## Ni3Sb (Pmmn), r2SCAN structure, axes a < c < b
r2SCAN + SOC + Boltzmann transport with a constant mean free path results
remark: not checked against measurements
three-axis average of the transverse orbital MR at a field-mean free path product of 100 T nm: 1.6 %
three-axis average of the transverse orbital MR at a field-mean free path product of 1000 T nm: 38 %
three-axis-averaged longitudinal orbital magnetoresistance at Bλ = 100 T·nm: 0.80 %
three-axis-averaged longitudinal orbital magnetoresistance at Bλ = 1000 T·nm: 16 %

## gas-phase reaction TiCl2(OH)2 → TiCl(OH)2 + Cl
r2SCAN-D4//PBE0-D3(BJ) results
bond dissociation enthalpy (BDE) at 298 K: 423.5 kJ mol⁻¹

## hydroxylated anatase TiO2(001), with 4.7 terminal OH per nm², reaction O-TiCl3* + H2O → O-TiCl2(OH)* + HCl (co-reactant's ligand exchange; following O-H* + TiCl4 → O-TiCl3* + HCl; the grafted Ti is bonded to one O and one OH of the surface), 1.28 nm² cell
r2SCAN+rVV10 results
Bader net atomic charge on the reacting Cl atom, transition state: -0.72 e
Bader net atomic charge on the reacting O atom, transition state: -1.22 e
Bader net atomic charge on the reacting H atom, transition state: 0.62 e

## wet-chemical oxidation of the Ge-Si bond in SiGe (GeH$_{2}$(SiH$_{3}$)-SiH$_{3}$ cluster) by aqueous H$_{2}$O$_{2}$ containing H$_{3}$O⁺, 3 more explicit waters, c(etchant) = 1 mol/L, etchant preassembled, oxidation in one step
LC-ωPBE-D3(BJ)/SMD//B3LYP-D4 results
remark: this method missed its lab check; the change with temperature is unreliable; ωB97M-V's barriers for Ge and SiGe are far above those from measured etch rates
lg(k/s⁻¹) per bond from Eyring theory at 80 °C and c(preassociated etchant) = 1 mol/L: -13.1

## reaction Ru(C2H5)Cp(CO)2* + O* → Ru(cyclo[CCHCHCHCH])(C2H5)(CO)2* + OH* on Ru(10-11)
r2SCAN+rVV10//rev-vdW-DF2 results
remark: this method puts whole depositions too far uphill; a ligand is bound by another atom than usual; a pose with a barely broken bond is lower
reaction energy relative to isolated adsorbed species, without coadsorbate interactions: -1.01 eV

## Mo(cyclo[CCHCHCHCHCH]) adsorbed on Mo(110)
r2SCAN+rVV10//rev-vdW-DF2 results
remark: the same calculation in rev-vdW-DF2 missed its lab check
formation energy (reference species: Mo(s), CH$_{4}$(g), H$_{2}$(g)): 5.99 eV

## α-quartz silica, As–vacancy defect pair (As$_{\mathrm{Si}}$–V$_{\mathrm{O}}$), overall spin moment 0 μB when the defect charge is +1, 1 μB when it is 0, metastable arrangement when it is +1
DD-r2SCAN results
transition level ε(+1/0) measured from the VBM: 6.24 eV
transition level ε(+1/0) measured down from the CBM: 4.34 eV

## Al_i in amorphous Ga$_{2}$O$_{3}$, q = +3, midgap Fermi level, mean over the most stable site in each supercell
DFT-r2SCAN results
remark: not checked against measurements; a learned potential made the glass
heat of solution relative to bulk Al: -6.22 eV
solution energy relative to an isolated Al atom: -9.81 eV

## gas-phase oxidative addition of HCl to Ir(acac) to give IrH(acac)Cl, acac: acetylacetonate
ωB97M-V//ωB97X-D3(BJ) results
remark: this method missed its lab check on transition metals' reaction enthalpies
molar reaction enthalpy Δ$_{r}$H at T = 298 K: -246.9 kJ mol⁻¹
reaction free energy ΔG at 100 °C and 1 bar: -195.4 kJ mol⁻¹
reaction free energy ΔG at 200 °C and 1 bar: -181.4 kJ mol⁻¹
reaction free energy ΔG at 300 °C and 1 bar: -167.5 kJ mol⁻¹
reaction free energy ΔG at 400 °C and 1 bar: -153.7 kJ mol⁻¹

## gas-phase protolysis Ir(acac)(cod) + N2H4 → Ir(NH2NH)(cod) + Hacac, Hacac: acetylacetone (enol), acac: acetylacetonate, cod: 1,5-cyclooctadiene
PW6B95-D3(BJ)//ωB97X-D3(BJ) results
remark: the same calculation in ωB97M-V missed its lab check on transition metals' reaction enthalpies
molar reaction enthalpy Δ$_{r}$H at T = 298 K: 104.0 kJ mol⁻¹

## gas-phase reaction SiMe3(NEt2) → SiMe3(NHEt) + C2H4
PBE0-D3(BJ) results
size of the imaginary frequency along the reaction coordinate at the transition state: 759 1/cm
breaking C-H bond length in the transition state: 1.764 Å
breaking N-C bond length in the transition state: 1.581 Å
N···H separation in the TS structure for the nascent bond: 1.122 Å

## δ-Ni$_{2}$Si(100) (axes b < a < c), Ni-terminated: cyclo[C(CH$_{2}$)CHCHCHCH]* → cyclo[C(CH)CHCHCHCH]* + H*
harmonic transition-state theory on RPBE//rev-vdW-DF2 results
log10(k$_{1}$/s⁻¹), forward step, T = 200 °C: 0.1
log10(k$_{1}$/s⁻¹), forward step, T = 300 °C: 2.3
log10(k$_{1}$/s⁻¹), forward step, T = 400 °C: 4.0
300 °C reverse rate constant per site at unit coverages, log10(k/s⁻¹): 7.4
log10 γ at 300 °C, γ = reaction probability per gas-surface collision: -4.3